Simulation summary

cubic Mn₈N (Fm-3m), (111) surface, 4.1 Å thick layer by DFT (PBEsol) (remark: doubtful) -> work function φ 5.24 eV
tetragonal SnV₇ (I4/mmm), (100) surface, 8.5 Å thick layer by hybrid DFT (HSE06) -> work function φ 4.54 eV